First-principles data

RhAsO4 (I4_1md) was studied in HSE06, where its calculated minimum vertical gap between the valence and conduction bands equals 1.80 eV and its calculated E_g (with SOC) equals 1.51 eV.

Within HSE06, Cs2RbGe2Cl7 (C2/m) is found to have a calculated minimum vertical gap between the valence and conduction bands of 2.59 eV and a calculated E_g (with SOC) of 2.52 eV.

CsCuPdF5 (Imma) was studied in HSE06, where its calculated minimum vertical gap between the valence and conduction bands equals 2.62 eV.

SrYbI2F2 (P4mm) was studied in HSE06, where its calculated minimum vertical gap between the valence and conduction bands equals 3.28 eV, its calculated E_g (with SOC) equals 2.62 eV and its calculated minimum direct band gap with spin-orbit coupling equals 2.64 eV.